Simulation summary

formula  case  functional  remark  segregation energy from the film's middle (negative if favorable) [eV per Y]
unsupported 6-cation-layer slab model of the (111) surface of cubic fluorite CeO$_2$ (Fm-3m)  Y-doped on Ce sites in a 1×2 cell, 2 Y and 1 O vacancy per 102 Å² cell, bare, dopants in the outermost cation layer  one-shot HSE06 on r²SCAN+rVV10 orbitals and geometries  the same calculation in r2SCAN+rVV10 missed its lab check  -0.075
isolated GaN(10-10) slab of 6 cation planes built from the P6_3mc wurtzite phase  2×1, bare, 1 Y for Ga per cell (33 Å²), dopants in the cation layer just beneath the outermost one  r²SCAN+rVV10  this method missed its lab check  -0.234